Calculated properties

Within DFT-r2SCAN, CoCu in R3̄m is found to have a ΔHf of 0.12 eV/atom. NaBa₃Mg₈(PO₄)₈ in P1̄ was studied in r2SCAN0, where its ΔHf equals -2.87 eV/atom. LT-ZrMo₂O₈ was studied in DFT-r2SCAN, where its ΔHf equals -2.53 eV/atom. Ca₃Fe₄V₆O₂₄ in P1̄ was studied in DFT-r2SCAN, where its ΔHf equals -2.49 eV/atom. Experimentally, GaN (P63mc) has a formation enthalpy of -160 kJ/mol. GaN (ISPIN = 1) was studied in DFT-r2SCAN, where its ΔHf equals -0.65 eV/atom. Within DFT-r2SCAN, Sr2IrO5 in Pnma is found to have a ΔHf of -2.06 eV/atom. Within DFT-r2SCAN, TlSmS₂ in R3̄m is found to have a ΔHf of -1.71 eV/atom. YNiAg in Cmcm was studied in DFT-r2SCAN, where its ΔHf equals -0.27 eV/atom. Ba₇RhTa₁₆O₄₈ in P3̄1m was studied in r2SCANh, where its ΔHf equals -3.15 eV/atom. Within r2SCAN+U, Ca3Mo2O7 in Cmc21 is found to have a ΔHf of -2.73 eV/atom. Within DFT-r2SCAN, BiMg₃₂Nb₁₅O₇₂ in P3 is found to have a ΔHf of -2.94 eV/atom. Within DFT-r2SCAN, Mn7Fe in P4/mmm is found to have a ΔHf of 0.04 eV/atom. Within DFT-r2SCAN, Zr5SiSb3 in P63/mcm is found to have a ΔHf of -0.89 eV/atom. Ca₂Fe₇O₁₁ in C2/m was studied in r2SCAN+U, where its ΔHf equals -1.96 eV/atom. MgNi₃B₂ in P6₄22 was studied in DFT-r2SCAN, where its ΔHf equals -0.39 eV/atom. SrAu2SiSe4 in I222 was studied in r2SCAN+rVV10, where its ΔHf equals -0.78 eV/atom.